Simulation summary

PBE0-D3(BJ)/SMD//B3LYP-D4 gives Si(OH)3–OSi(OH)F2 + H2O (aqueous Si–O cleavage, SiO2 cluster model) (in neat water with 3 additional explicit waters, associative route) (remark: this method missed its lab check; in ωB97M-V/SMD it lies below a neighboring minimum, so is no barrier from that side) a G(TS1) − ΣG(isolated reactants) at 25 °C (Si–O bond formation and 2 H transfers) of 58.3 kJ mol⁻¹ and a ΔG‡ of the second TS (Si–O scission with H transfer, 25 °C) measured from the separated reactants of 64.7 kJ mol⁻¹.